[HSE06] Mg3CdZn3O7 (R3m, rhombohedral), neutral magnesium vacancy (V_Mg) (site 1 of 3), 42-atom cell: calculated largest energy gap near the Fermi level = 1.536 eV, calculated energy gap between occupied and unoccupied states = 0.095 eV, total spin magnetic moment of the cell = 2 μ_B, highest spin moment of any atom = 0.587 μ_B
[LDA] IrPt2S6 (C2/m, monoclinic), isolated sheet, 2 layers: work function φ = 6.16 eV
[HSE06] KNa3Nb4O12 (Im-3m) (remark: doubtful: the cell and its end members may not have kept one structure): energy relative to the composition-weighted average of KNbO3 and NaNbO3 in their Pm-3m forms = 1.124 meV per atom
[AM05] AuAg2GeSe4 (I-4), Sb substituting for Ag (site 2 of 2), 1 in 8 (remark: doubtful: it includes the strain energy of another functional's geometry): substitution energy = -0.40 eV
[HSE06] Ag6GaSn (P4/mmm, tetragonal), cadmium substitutional on silver (Cd_Ag) (next to 8 Ag and 4 Ga), 1 in 24 (remark: doubtful: it includes the strain energy of another functional's geometry): substitution energy = -0.08 eV
[r2SCAN] In6Se3S5 (Cm): formation enthalpy = -0.66 eV atom⁻¹
[HSE06+D3(BJ)] Sn2Pt3S2Se8 (P3m1, trigonal), tellurium substitutional on sulfur (Te_S) (next to 3 Pt), 1 in 6: substitution energy = 0.06 eV
[HSEsol] Co2FeSi (Fm-3m, cubic), gallium substitutional on iron (Ga_Fe), 1 in 8: density of electronic states g(E) within roughly 0.4 eV on either side of the Fermi level = 0.115 states/eV per atom, spin polarization near E_F = 98.97 %, total spin magnetic moment of the cell = 43 μ_B, highest spin moment of any atom = 3.284 μ_B
[HSE06] Cs2Pt3Se4 (Fmmm, orthorhombic): calculated largest energy gap near the Fermi level = 2.272 eV, calculated energy gap between occupied and unoccupied states = 2.272 eV
[PBEsol] Nb2WSi2 (100) surface (P4/mbm, tetragonal), 13.1 Å film: density of electronic states g(E) within roughly 0.2 eV on either side of the Fermi level = 0.492 states/eV per atom
[SevenNet-0 (machine-learned potential)] Zr4Nb2Fe3Zn3 (C2/m): B_0 = 143 GPa
[LDA] Hf2Ti2SSe7 (P3m1), neutral S-on-Se antisite (site 5 of 7), 36-atom cell, from the pure elements (remark: doubtful: it includes the strain energy of another functional's geometry): energy of formation = -0.62 eV
[PET-OMAD-S (machine-learned potential)] Na2TcI6 (R-3, rhombohedral), tellurium substitutional on iodine (Te_I), 1 in 24 (remark: doubtful: it includes the strain energy of another functional's geometry): substitution energy = 0.62 eV
[HSE06] CsAgRuCl6 (P312, trigonal) (remark: doubtful: the cells may be in different spin or electronic states, so their differences needn't come from the stated change): highest spin moment of any atom = 1.468 μ_B
[HSE06] PbSnSSe (10-10) surface (R-3m, rhombohedral), 4.8 Å film (remark: doubtful: a label or description may not fit the structure that was computed): electron affinity χ = 3.98 eV
[HSE06] La18Ir3CoNi2 (P-1, triclinic) (remark: doubtful: it includes the strain energy of another functional's geometry): energy relative to the composition-weighted average of La6IrCo and La6IrNi in their R-3 forms = -0.630 meV per atom
[HSE12] nevskite (bismuth monoselenide) (P-3m1, trigonal), vanadium substitutional on bismuth (site 1 of 3), 1 in 18 (remark: doubtful: the moment doesn't fit the electron count, so bands are partly filled on this k-mesh): calculated largest energy gap near the Fermi level = 0.281 eV, calculated energy gap between occupied and unoccupied states = 0.000 eV, total spin magnetic moment of the cell = 2.998 μ_B, highest spin moment of any atom = 2.660 μ_B
[HSE12s] HfFe4Pt (F-43m, cubic), neutral platinum vacancy (V_Pt), 24-atom cell (remark: doubtful): total spin magnetic moment of the cell = 45.65 μ_B
[HSE03] RbNbAsO5Cl (P4/nmm), (100) surface, 13.4 Å film: electron affinity χ = 3.76 eV
[PBEsol] CaPd2GeSi (I4mm, tetragonal): B_0 = 107 GPa
[AM05] Sr2RhPt3Si4 (P-4m2, tetragonal), neutral platinum vacancy (V_Pt) (4-fold site), 30-atom cell, from the pure elements (remark: doubtful: it includes the strain energy of another functional's geometry): energy of formation = 2.90 eV
[HSEsol] Hf2AlGa5 (Cmmm): density of electronic states g(E) within roughly 0.4 eV on either side of the Fermi level = 0.232 states/eV per atom
[MS-B86bl] Ta2NbSi2 (P4/mbm): density of electronic states g(E) within roughly 0.2 eV on either side of the Fermi level = 0.595 states/eV per atom
[HSE06] Ti3Ir2Pt (P4/mmm, tetragonal): density of electronic states g(E) within roughly 0.2 eV on either side of the Fermi level = 0.647 states/eV per atom
[r2SCAN+D3(BJ)-ATM] YSc5InN7 (Cm, monoclinic), carbon substitutional on nitrogen (C_N) (site 3 of 7), 1 in 28 (remark: doubtful: it includes the strain energy of another functional's geometry): substitution energy = 4.02 eV
[LDA] silver antimony sulfide (AgSbS2) (P2/c, monoclinic), (001) surface plane, 10.8 Å film: electron affinity χ = 4.34 eV
[r2SCAN] BaMoF6 (11-20) surface (R-3, rhombohedral), 15.9 Å film: mean nearest-neighbour (NN) spacing = 2.025 Å, film thickness (nucleus to nucleus) = 15.47 Å, shortest nearest-neighbor distance = 1.862 Å
[HSE06] FeCo2Pt5Ni2 (P4/mmm, tetragonal): calculated band-gap energy = 0.00 eV
[AM05] ScNi2Al3 (P63/mmc, hexagonal), copper substitutional on nickel (Cu_Ni), 1 in 16 (remark: doubtful: it includes the strain energy of another functional's geometry): substitution energy = 0.89 eV
[PBEsol] BeHg2ZnSeTe3 (Pm, monoclinic): transverse elastic wave velocity in the polycrystal = 1.712 km/s, Debye temperature from elastic wave velocities = 188.1 K
[r2SCAN] Mg2B (C2/m, monoclinic): length of lattice vector a = 5.457 Å, lattice parameter b = 3.149 Å, length of lattice vector c = 11.15 Å
[MS-PBEl] Sc2V2Ge2N (I4/mmm, tetragonal): density of electronic states g(E) within roughly 0.4 eV on either side of the Fermi level = 0.757 states/eV per atom